gaseous Ni(iPr-dad)2, iPr-dad: 1,4-diisopropyl-1,4-diazabutadiene by r²SCAN-D4//PBE0-D3(BJ) -> energy of the broken-symmetry triplet relative to the broken-symmetry singlet 32.7 kJ/mol